{"formula": "B2CoO6Y", "sg": "P2_1/c", "xc": "r²SCAN+U", "formation enthalpy [eV atom⁻¹]": -2.6}
{"formula": "BaCo2AsP", "sg": "I4mm", "xc": "DFT (r2SCAN)", "formation enthalpy [eV atom⁻¹]": -0.7}
{"formula": "As2BaGe6In2", "sg": "R-3m", "xc": "DFT (r2SCAN)", "formation enthalpy [eV atom⁻¹]": -0.3}
{"formula": "CaO24Re4V6", "sg": "R-3", "xc": "hybrid DFT (HSE06)", "formation enthalpy [eV atom⁻¹]": -2.2}
{"formula": "MgNiFeSnSe4", "sg": "Pm", "xc": "r²SCAN+rVV10", "formation enthalpy [eV atom⁻¹]": -0.6}
{"formula": "Cu3Co6Se8", "sg": "P-4m2", "xc": "DFT (r2SCAN)", "formation enthalpy [eV atom⁻¹]": -0.2}
{"formula": "IrMnNiScY", "sg": "Pmn2_1", "xc": "DFT (r2SCAN)", "formation enthalpy [eV atom⁻¹]": -0.6}
{"formula": "CaFeMo", "sg": "Cmcm", "xc": "DFT (r2SCAN)", "formation enthalpy [eV atom⁻¹]": 0.1}
{"formula": "Ti5Co2Pd13", "sg": "P4/m", "xc": "DFT (r2SCAN)", "formation enthalpy [eV atom⁻¹]": -0.6}
{"formula": "OsSe5W", "sg": "P-1", "case": "no spin", "xc": "r²SCAN+rVV10", "formation enthalpy [eV atom⁻¹]": -0.3}
{"formula": "As6Ba3Mn2Ni4", "sg": "I4/mmm", "xc": "DFT (r2SCAN)", "formation enthalpy [eV atom⁻¹]": -0.8}
{"formula": "Ag5SbPON", "sg": "P-1", "xc": "r²SCAN+rVV10", "formation enthalpy [eV atom⁻¹]": -0.4}
{"formula": "Ba4Au2BiSb", "sg": "P4/mmm", "xc": "r²SCAN+rVV10", "formation enthalpy [eV atom⁻¹]": -1.1}
{"formula": "BiF7Ru", "sg": "P1", "xc": "r²SCAN+rVV10", "formation enthalpy [eV atom⁻¹]": -2.2}
{"formula": "BiGaO2", "sg": "Ibam", "xc": "r²SCAN+rVV10", "formation enthalpy [eV atom⁻¹]": -1.3}
{"formula": "NaO5Pb3Pm", "sg": "Pmna", "xc": "DFT (r2SCAN)", "formation enthalpy [eV atom⁻¹]": -1.9}
{"formula": "B2 MnZn", "xc": "DFT (r2SCAN)", "formation enthalpy [eV atom⁻¹]": -0.1}
{"formula": "Ga5NiSiSr2", "sg": "Pma2", "xc": "DFT (r2SCAN)", "formation enthalpy [eV atom⁻¹]": -0.5}
{"formula": "Y3N", "sg": "P3m1", "xc": "DFT (r2SCAN)", "formation enthalpy [eV atom⁻¹]": -1.0}
{"formula": "Mo2NiO7", "sg": "Pc", "xc": "r²SCAN+U+rVV10", "formation enthalpy [eV atom⁻¹]": -1.8}
{"formula": "Co2Th", "sg": "I4_1/amd", "xc": "DFT (r2SCAN)", "formation enthalpy [eV atom⁻¹]": -0.1}
{"formula": "WSeF2", "sg": "C2/c", "xc": "r²SCAN+U+rVV10", "formation enthalpy [eV atom⁻¹]": -1.7}
{"formula": "As4La3Sc", "sg": "R-3m", "xc": "r²SCAN+rVV10", "formation enthalpy [eV atom⁻¹]": -1.7}
{"formula": "HfS4Sr", "sg": "P2_1", "xc": "r²SCAN+rVV10", "formation enthalpy [eV atom⁻¹]": -1.7}